Computed values

When W4Al11 [P-1] is calculated with r2SCAN, the DOS at EF with SOC is 0.31 per eV per atom and the atomization energy per atom with SOC is 4.79 eV atom⁻¹.
We ran r2SCAN+rVV10 on NiAuGa2Te4 [I-4] and found that its DOS at EF with SOC is 0.21 per eV per atom.
We ran r2SCAN on In9Ga2Bi [#123] and found that its DOS at EF with SOC is 0.46 per eV per atom.
When Na4LiPa3Se8 [#166] is calculated with r2SCAN+rVV10, the DOS at EF with SOC is 0.50 per eV per atom.
We ran r2SCAN on MnPt8 [#139] and found that its DOS at EF with SOC is 1.02 per eV per atom and its atomization energy per atom with SOC is 5.17 eV atom⁻¹.
We ran r2SCAN on Cu2Au8Sn [#65] and found that its DOS at EF with SOC is 0.30 per eV per atom.
We ran r2SCAN on Hf3IrC [Cmcm] and found that its DOS at EF with SOC is 0.71 per eV per atom and its atomization energy per atom with SOC is 7.32 eV atom⁻¹.
When Fe4Pt5Cu [#123] is calculated with r2SCAN, the DOS at EF with SOC is 0.59 per eV per atom and the atomization energy per atom with SOC is 5.11 eV atom⁻¹.
We ran r2SCAN+rVV10 on Ac2IrBr [#166] and found that its DOS at EF with SOC is 0.26 per eV per atom.
We ran r2SCAN on Hf3Rh2Pd [#123] and found that its DOS at EF with SOC is 0.81 per eV per atom.
When Ni8PtAs2 [Cm] is calculated with r2SCAN, the DOS at EF with SOC is 0.86 per eV per atom.
When La2PtZnIn [#11] is calculated with r2SCAN, the DOS at EF with SOC is 0.55 per eV per atom.
When NiIr2 [Pnma] is calculated with r2SCAN, the DOS at EF with SOC is 1.16 per eV per atom and the atomization energy per atom with SOC is 5.74 eV atom⁻¹.
We ran r2SCAN on Sc4BBi2 [#139] and found that its DOS at EF with SOC is 0.70 per eV per atom.
We ran r2SCAN on Pt2Ag2Au3 [#12] and found that its DOS at EF with SOC is 0.36 per eV per atom.
We ran r2SCAN on Sc2FeSnC [P4/mmm] and found that its DOS at EF with SOC is 0.33 per eV per atom.
We ran r2SCAN on RhPdAuBi [#216] and found that its DOS at EF with SOC is 0.78 per eV per atom.
We ran r2SCAN+rVV10 on AgIn6Bi2 [#14] and found that its DOS at EF with SOC is 0.46 per eV per atom.
We ran r2SCAN on KPdSn [#12] and found that its DOS at EF with SOC is 0.23 per eV per atom.
We ran r2SCAN on Ba2Au7Ga [#115] and found that its DOS at EF with SOC is 0.32 per eV per atom.
When LaAu2Al2 [#139] is calculated with r2SCAN, the DOS at EF with SOC is 0.45 per eV per atom.
We ran r2SCAN on Sc2NiIr3Si4 [P-4m2] and found that its DOS at EF with SOC is 0.39 per eV per atom and its atomization energy per atom with SOC is 5.98 eV atom⁻¹.
We ran r2SCAN on MnRhIr2 [#139] and found that its DOS at EF with SOC is 0.94 per eV per atom and its atomization energy per atom with SOC is 5.55 eV atom⁻¹.
When GaSnBiTe [#160] is calculated with r2SCAN+rVV10, the DOS at EF with SOC is 0.11 per eV per atom.